Computed values

1. a-InGaZnO4 model prepared by cooling at 270 K/ps, O atom (bonded to 2 In and 1 Zn; 2.71 Å from the defect) at an O vacancy holding one H (charge +1; as H on metal; the missing O was bonded to 1 Ga and 3 Zn; nearest metals Ga at 1.8 Å, Zn at 2.1 Å, Zn at 2.3 Å, Zn at 2.8 Å and Zn at 2.9 Å): HSE06 on r2SCAN geometries (remark: such values missed their lab check; a learned potential made the glass) ¹⁷O NMR quadrupolar coupling parameter C_Q 4.58 MHz
2. Ga2O3 with an amorphous structure, O atom (bonded to 3 Ga at 1.85 to 1.89 Å), melt-quench model no. 4, without defects: HSE06 on r2SCAN geometries (remark: such values missed their lab check; a learned potential made the glass) ¹⁷O NMR quadrupolar coupling parameter C_Q 5.64 MHz
3. amorphous In-Ga-Zn-O (In:Ga:Zn = 1:2:1), O atom (bonded to 1 Ga and 2 Zn; to 1 Ga and 3 Zn without the defect; 2.41 Å from the defect) at interstitial H (charge +1; as a hydroxyl; nearest metals Zn at 2.3 Å, Ga at 2.5 Å, In at 2.7 Å, Zn at 2.8 Å and Ga at 3.0 Å): HSE06 on r2SCAN geometries (remark: such values missed their lab check; a learned potential made the glass; includes a lasting rearrangement of the glass) ¹⁷O NMR quadrupolar coupling parameter C_Q 4.74 MHz
4. amorphous In-Ga-Zn-O (In:Ga:Zn = 3:1:2), O atom (bonded to 2 In and 2 Zn; 3.14 Å from the defect) at an O vacancy holding one H (charge +1; as H on metal; the missing O was bonded to 1 In, 1 Ga and 2 Zn; nearest metals Zn at 2.0 Å, Zn at 2.0 Å, In at 2.5 Å, Ga at 2.9 Å and Ga at 3.2 Å): LAK on r2SCAN geometries (remark: such values missed their lab check; a learned potential made the glass) ¹⁷O NMR quadrupolar coupling parameter C_Q -1.77 MHz
5. In-Ga-O in the amorphous phase (In:Ga at. ratio 1:2), O atom (bonded to 1 In and 2 Ga; 2.72 Å from the defect) at an O vacancy holding one H (charge -1; as H on metal; the missing O was bonded to 4 In; nearest metals In at 2.0 Å, In at 2.1 Å, In at 2.2 Å, In at 2.8 Å and Ga at 3.3 Å): HSE06 on r2SCAN geometries (remark: such values missed their lab check; a learned potential made the glass; metals trap two of the electrons, and in HSE06 such forms are almost never as stable as charge +1; the sign means little, as η is near 1) ¹⁷O NMR quadrupolar coupling parameter C_Q -4.56 MHz
6. Ga-Zn-O in the amorphous phase (Ga:Zn at. ratio 2:1), O atom (bonded to 1 Ga and 3 Zn; 3.64 Å from the defect) at an O vacancy (charge +2; the missing O was bonded to 2 Ga and 2 Zn; nearest metals Ga at 1.8 Å, Zn at 2.3 Å, Zn at 2.6 Å, Ga at 2.6 Å and Zn at 3.0 Å): LAK on r2SCAN geometries (remark: such values missed their lab check; a learned potential made the glass; includes a lasting rearrangement of the glass) ¹⁷O NMR quadrupolar coupling parameter C_Q 3.96 MHz
7. In-Ga-O in the amorphous phase (In:Ga at. ratio 1:1), O atom (bonded to 2 In and 2 Ga at 1.87 to 2.48 Å), melt-quench model no. 1, without defects: HSE06 on r2SCAN geometries (remark: such values missed their lab check; a learned potential made the glass) ¹⁷O NMR quadrupolar coupling parameter C_Q -3.29 MHz
8. amorphous In-Ga oxide (In:Ga = 1:5), O atom (bonded to 3 Ga; 2.38 Å from the defect) at interstitial H (charge +1; as a hydroxyl; nearest metals Ga at 2.3 Å, Ga at 2.4 Å, Ga at 2.5 Å, Ga at 2.8 Å and Ga at 3.4 Å): LAK on r2SCAN geometries (remark: such values missed their lab check; a learned potential made the glass; includes a lasting rearrangement of the glass) ¹⁷O NMR quadrupolar coupling parameter C_Q 4.50 MHz
9. amorphous In-Ga-Zn-O (In:Ga:Zn = 3:1:1), O atom (bonded to 3 In and 1 Ga; 2.72 Å from the defect) at interstitial H (charge -1; as H on metal; nearest metals In at 1.8 Å, In at 2.2 Å, Ga at 2.9 Å, In at 3.0 Å and Zn at 3.7 Å): HSE06 on r2SCAN geometries (remark: such values missed their lab check; a learned potential made the glass; usually not the lowest form at this charge; includes a lasting rearrangement of the glass) ¹⁷O NMR quadrupolar coupling parameter C_Q 1.84 MHz
10. amorphous In-Zn oxide (In:Zn = 2:1), O atom (bonded to 4 In; 3.53 Å from the defect) at interstitial H (charge +1; as a hydroxyl; nearest metals Zn at 2.3 Å, In at 2.6 Å, In at 2.7 Å, In at 2.8 Å and In at 2.8 Å): LAK on r2SCAN geometries (remark: such values missed their lab check; a learned potential made the glass) ¹⁷O NMR quadrupolar coupling parameter C_Q -1.77 MHz
11. amorphous In-Ga-Zn-O (In:Ga:Zn = 2:1:1), O atom (bonded to 3 In; 3.14 Å from the defect) at an O vacancy holding one H (charge -1; as H on metal; the missing O was bonded to 3 In and 1 Zn; nearest metals Ga at 1.6 Å, In at 1.7 Å, In at 2.4 Å, Zn at 3.0 Å and In at 3.6 Å): r²SCAN (remark: such values missed their lab check; a learned potential made the glass; metals trap two of the electrons, and in HSE06 such forms are almost never as stable as charge +1) ¹⁷O NMR quadrupolar coupling parameter C_Q 3.99 MHz, EFG tensor asymmetry 0.53
12. In-Zn-O in the amorphous phase (In:Zn at. ratio 1:3), O atom (bonded to 1 In and 4 Zn at 1.98 to 2.29 Å), melt-quench model no. 2, without defects: HSE06 on r2SCAN geometries (remark: such values missed their lab check; a learned potential made the glass) ¹⁷O NMR quadrupolar coupling parameter C_Q -1.75 MHz
13. In-Zn-O in the amorphous phase (In:Zn at. ratio 1:2), O atom (bonded to 1 In and 3 Zn at 1.94 to 2.32 Å), melt-quench model no. 2, without defects: r2SCAN with semicore states (remark: such values missed their lab check; a learned potential made the glass) ¹⁷O NMR quadrupolar coupling parameter C_Q -1.19 MHz
14. amorphous In-Ga-Zn oxide (In:Ga:Zn = 1:1:2), O atom (bonded to 1 In, 1 Ga and 2 Zn; 3.03 Å from the defect) at an O vacancy holding two H (charge 0; as two H on metals; the missing O was bonded to 2 In and 2 Zn; nearest metals Zn at 2.1 Å, Zn at 2.2 Å, In at 2.2 Å, In at 2.5 Å and Zn at 3.5 Å): HSE06 on r2SCAN geometries (remark: such values missed their lab check; a learned potential made the glass) ¹⁷O NMR quadrupolar coupling parameter C_Q 4.00 MHz
15. In-Ga-O in the amorphous phase (In:Ga at. ratio 3:1), O atom (bonded to 3 In and 1 Ga; 2.71 Å from the defect) at an O vacancy holding two H (charge 0; as two H on metals; the missing O was bonded to 3 In; nearest metals In at 1.9 Å, In at 2.1 Å, In at 2.1 Å, In at 3.7 Å and In at 3.7 Å): r²SCAN (remark: such values missed their lab check; a learned potential made the glass) ¹⁷O NMR quadrupolar coupling parameter C_Q 2.56 MHz, EFG tensor asymmetry 0.81
16. amorphous In-Ga-Zn-O (In:Ga:Zn = 1:3:2), O atom (neighbours Ga at 1.85 Å (which has 4 O), Ga at 1.86 Å (4 O), Zn at 2.22 Å (4 O), Zn at 2.24 Å (4 O); 2.52 Å from the defect) at an O vacancy holding one H (charge +1; as H on metal; the missing O was bonded to 1 Ga and 3 Zn; nearest metals Ga at 1.7 Å, Zn at 2.1 Å, Zn at 2.1 Å, Zn at 2.3 Å and Ga at 3.0 Å): r²SCAN (remark: such values missed their lab check; a learned potential made the glass) ¹⁷O NMR quadrupolar coupling parameter C_Q 3.60 MHz, EFG tensor asymmetry 0.73